Calculated properties

formula, case, functional, remark, "ΔE_rem (minimum over sites found, any ligands supplied by the surface) [eV]"
"In0.5Ga0.5As (110) surface, bare before adsorption, with 4.1 × 10¹⁴ Cl atoms/cm² adsorbed", "removal of one surface atom as GaCl3(g), 1.46 nm² surface cell", RPBE//r²SCAN+rVV10, "not checked against measurements; a rebuilt layer, which a real surface needn't reach; an upper bound; the alloy is an ordered stand-in", 0.99
"initially bare Nb(110), after adsorbing 3.3 I per nm²", "removal of one surface atom as Nb(g), 0.92 nm² cell", r²SCAN+rVV10, not checked against measurements; an upper bound, 7.92
"initially bare Si(111), with adatoms and rest atoms (2×2), after adsorbing 7.8 Br per nm²", "removal of one surface atom as SiBr2(g), 1.53 nm² cell", rev-vdW-DF2//r²SCAN+rVV10, "not checked against measurements; a rebuilt layer, which a real surface needn't reach; an upper bound", 3.29
"TiO2-terminated tetragonal SrTiO3(001), initially clean, with 5.0 HF nm⁻² adsorbed", "removal of one surface atom as TiF4(g), 1.21 nm² surface cell", HSE06//r²SCAN+rVV10, "not checked against measurements; a rebuilt layer, which a real surface needn't reach; an upper bound", 5.00
"Br adsorbed on clean Mo(100), coverage 10.1 nm⁻²", "removal of one surface atom as MoBr5(g), 0.79 nm² surface cell", RPBE//r²SCAN+rVV10, not checked against measurements; an upper bound; r2SCAN+rVV10's magnetism here may be an artefact, 3.72
"initially bare ZrN(100), after adsorbing 19.1 S per nm²", "removal of one surface atom as Zr(g), 0.84 nm² cell", r²SCAN+rVV10, "not checked against measurements; a rebuilt layer, which a real surface needn't reach; an upper bound; its electronic state is in doubt; the slab may be too thin", 11.59
"H-covered buckled-dimer Si0.5Ge0.5(100)-p(2×2) (4.9 H per nm², starting from the bare surface)", "removal of one surface atom as GeH(g), 1.23 nm² surface cell", RPBE//r²SCAN+rVV10, not checked against measurements; an upper bound; one random arrangement of the alloy, 4.87
"GaN(0001), with NH2 on three in four of the top Ga atoms and NH3 on the rest, after adsorbing 7.6 HF per nm²", "removal of one surface atom as NH3(g), 1.05 nm² cell", r²SCAN+rVV10, not checked against measurements; an upper bound; the polar slab has an unscreened field, 0.46
"hydroxylated α-Al2O3(1-102), with 4.1 terminal OH and 4.1 bridging OH per nm², after replacing 5.8 OH per nm² by F", "removal of one surface atom as AlF3(g), 1.22 nm² cell", r²SCAN+rVV10, "not checked against measurements; a rebuilt layer, which a real surface needn't reach; an upper bound; the starting surface has a lower form", 5.48
"4H-SiC(0001), with one H on each top Si atom, after replacing 1.0 H per nm² by Br", "removal of one surface atom as SiBr(g), 0.98 nm² cell", r²SCAN+rVV10, not checked against measurements; an upper bound; on the hexagonally stacked one of this polytype's two terraces, 9.44
"fluorinated monoclinic HfO2(001), with 7.6 bridging F per nm², after adsorbing 7.6 HF per nm²", "removal of one surface atom as H2O(g), 1.05 nm² surface cell", rev-vdW-DF2//r²SCAN+rVV10, "not checked against measurements; a rebuilt layer, which a real surface needn't reach; an upper bound; the starting surface has a lower form", 0.94
"initially bare Ir(111), after adsorbing 15.7 H per nm²", "removal of one surface atom as IrH(g), 0.76 nm² cell", r²SCAN+rVV10, not checked against measurements; an upper bound, 8.57
"O adsorbed on clean Ag(100), coverage 6.0 nm⁻²", "removal of one surface atom as Ag(g), 1.33 nm² surface cell", RPBE//r²SCAN+rVV10, not checked against measurements; an upper bound, 1.92
"S adsorbed on clean Cu(100), coverage 11.8 nm⁻²", "removal of one surface atom as Cu(g), 1.01 nm² surface cell", RPBE//r²SCAN+rVV10, "not checked against measurements; a rebuilt layer, which a real surface needn't reach; an upper bound", 3.14
hexagonal La2O3(0001) with 11.6 HF nm⁻² adsorbed on the initially clean surface, "removal of one surface atom as LaF3(g), 1.20 nm² surface cell", RPBE//r²SCAN+rVV10, "not checked against measurements; a rebuilt layer, which a real surface needn't reach; an upper bound", 2.16
"HF-adsorbed β-Si3N4(0001) (5.3 HF per nm², starting termination 6.0 F and 6.0 NH per nm²)", "removal of one surface atom as SiF4(g), 1.50 nm² surface cell", r²SCAN+rVV10, "not checked against measurements; a rebuilt layer, which a real surface needn't reach; an upper bound", 1.74